First-principles data

crystal & system & functional & remark & quadrupole coupling C_Q of ¹⁷O [MHz] \\
\hline
a-InGaZnO$_4$ at a low density of 5.24 g/cm³ & O atom (bonded to 2 In and 1 Zn; 2.82 Å from the defect) at an O vacancy holding two H (charge +2; as one H on metal and a hydroxyl; the missing O was bonded to 1 In, 1 Ga and 1 Zn; nearest metals Ga at 1.6 Å, Zn at 2.0 Å, Zn at 3.0 Å, In at 3.0 Å and In at 3.6 Å) & HSE06 on r2SCAN geometries & such values missed their lab check; a learned potential made the glass; the sign means little, as η is near 1 & 5.81 \\